## Nb3WMo [I4mm], (001) surface
DFT-r2SCAN results
molecular H2 adsorption energy (DFT, r2SCAN): -0.25 eV

## SrAu2SnS4 [I222, No. 23]
DFT-HSE06 results
calculated band gap Eg: 2.1 eV